{"formula": "Mg2TaPt9", "sg": "P4/mmm", "xc": "r²SCAN", "average atomic basin volume of magnesium from Bader analysis [Å^3]": 5.0, "average atomic basin volume of tantalum from Bader analysis [Å^3]": 11.4, "average atomic basin volume of platinum from Bader analysis [Å^3]": 18.0}
{"formula": "AgIn5S8", "sg": "C2", "xc": "r2SCAN+rVV10", "average atomic basin volume of silver from Bader analysis [Å^3]": 22.1, "average atomic basin volume of indium from Bader analysis [Å^3]": 18.9, "average atomic basin volume of sulfur from Bader analysis [Å^3]": 29.6}
{"formula": "Na6FeF8", "sg": "Immm", "xc": "r2SCAN+U", "average atomic basin volume of sodium from Bader analysis [Å^3]": 8.0, "average atomic basin volume of iron from Bader analysis [Å^3]": 9.3, "average atomic basin volume of fluorine from Bader analysis [Å^3]": 16.7}
{"formula": "Y2MnIr3", "sg": "P63/mmc", "xc": "r²SCAN", "average atomic basin volume of yttrium from Bader analysis [Å^3]": 14.2, "average atomic basin volume of manganese from Bader analysis [Å^3]": 12.2, "average atomic basin volume of iridium from Bader analysis [Å^3]": 22.1}